Calculated properties

ordered MgSe0.5Te0.5 [P4/mmm, tetragonal], (110) surface plane, 11.4 Å thick film
functional: HSE06
calculated smallest direct gap: 1.933 eV

Bi4Se4ICl3 [Pm, monoclinic]
functional: MACE-MPA-0 (machine-learned potential)
ω_max(Γ) of the simulation cell: 199.7 1/cm

Sc2InGa2N5 [C2/m]
functional: LDA
calculated electronic band gap: 1.97 eV

In7As3Sb4 [C2/m, monoclinic], Si_In (next to 1 As and 5 Sb), substituted fraction x = 1/21
functional: HSE06
energy of substitution: 0.63 eV